First-principles data

With ωB97M-V//r2SCAN+rVV10, we obtain for the reaction O-[C4H12NSi]* + Ta(NMe2)5 → O-Ta(NMe2)4* + [C4H12NSi]NMe2 (Ta(NMe2)5 = pentakis(dimethylamido)tantalum) at a full inhibitor layer of bis(dimethylamino)dimethylsilane (bound by SiMe2(NMe2)2 + H* → SiC4H12N* + C2H7N; 2.1 per nm²) on amorphous SiO2 surface with an OH density of 4.1 nm⁻² (1.45 nm² cell) (remark: not checked against measurements; a higher saddle may lie on the way; an unconfirmed saddle; one patch of a glass that a learned potential made; the slab has a lower form) an energy of the transition state with respect to the separated reactants of 2.22 eV and an energy barrier with respect to the adsorbed state of 3.13 eV. Calculations on the reaction [C5H14NSi]* + Hf(OtBu)4 → OtBu* + [C5H14NSi]Hf(OtBu)3* (Hf(OtBu)4 = tetrakis(tert-butoxo)hafnium) at a full inhibitor layer of (dimethylamino)trimethylsilane (bound by SiMe3(NMe2) → SiC5H14N* + ½ H2; 1.9 per nm²), less one molecule per cell, on clean (0001) surface of ruthenium (1.57 nm² cell) with optB88-vdW//r2SCAN+rVV10 (remark: not checked against measurements; from a constrained structure, not a true saddle) yield an energy of the transition state with respect to the separated reactants of 1.43 eV and an energy barrier with respect to the adsorbed state of 2.93 eV.